| formula | symmetry | theory | linear birefringence (e-ray index minus o-ray index) |
|---|---|---|---|
| ordered Cs0.25K0.75Br | Pm-3m | DFT-PBEsol | 0.000 |
| rocksalt MgS | Fm-3m | DFT (LDA) | 0.000 |
| SrPbW2O8 | I-4 | DFT-PBEsol | -0.031 |
| rocksalt BaS | - | DFT-PBEsol | 0.000 |
| ordered Na1.25Li0.75Te | P-43m | DFT-PBEsol | 0.000 |
| K7NaS4 | P-43m | DFT-PBEsol | 0.000 |
| sphalerite-type CdTe | - | DFT-PBE | 0.000 |
| ordered In0.5Ga0.5BN2 | I-4 | DFT-PBEsol | -0.083 |